Ti6C5N (space group C2/m) was studied in PET-OMAD-S (machine-learned potential), where its volume equals 9.8 Å³ per atom.

Within HSE03, a neutral Ca vacancy in LiCaN (space group Pnma) (24-atom cell) is found to have a calculated widest gap near the Fermi level of 0.875 eV, a calculated gap between filled and empty levels of 0.162 eV, a net spin moment of the cell of 2 μB and a largest spin moment on one atom of 0.495 μB.

Within SevenNet-l3i5+D3(BJ) (machine-learned potential), the Br_Se defect in pyrite-type ZnSe2 (site fraction 1/16) is found to have a substitution energy of -0.17 eV.

a Cu2O(111) slab (space group Pn-3m) (t_film = 5.0 Å) was studied in rigid-ion Morse (force field), where its surface energy equals 0.72 J/m².

The Al_Ge defect in cristobalite-type GeO2 (space group P41212) (site fraction 1/8) was studied in mBJ, where its net spin moment of the cell equals 1 μB and its largest spin moment on one atom equals 0.264 μB.

Within DFT (PBE), the W_Na defect in NaFeAs (space group P4/nmm) (site fraction 1/8) is found to have a density of states within about 0.4 eV of the Fermi level of 0.732 states/eV per atom, a net spin moment of the cell of 0.001 μB and a largest spin moment on one atom of 1.914 μB.

Within DFT-LDA, ScAsSe2Te (space group R3m) (remark: doubtful: the gap is so narrow that the bands may be inverted) is found to have a hole mass (harmonic mean over directions) of 0.127 m_e.

Within DFT (PBEsol), the (001) surface of MoFe2B4 (space group Immm) (18.8 Å film) is found to have a density of states within about 0.2 eV of the Fermi level of 0.512 states/eV per atom, a spin polarisation near the Fermi level of -54.10 % and a largest spin moment on one atom of 1.649 μB.